| formula | symmetry | case | functional | formation energy [eV] |
|---|---|---|---|---|
| intermetallic Nb2RhCo | P4/mmm | Nb_Co⁰, 32-atom cell, from the pure elements | PET-OMat-S (machine-learned potential) | 0.9 |